Computed values

defect complex of an oxygen vacancy and an added hydrogen atom near the a-SiO2/a-InGaZnO4 heterointerface, at a depth of 1.3 Å in amorphous InGaZnO4 from interface 1 by HSE06 hybrid DFT (remark: one site in one model; the passivant doesn't stay bonded at the defect) => net spin moment (charge state +3) 0.00 μB, length of the H atom's shortest bond, to O (charge state +3) 0.978 Å, intrinsic atomic orbital (IAO) charge of the H atom (charge state +3) 0.38 e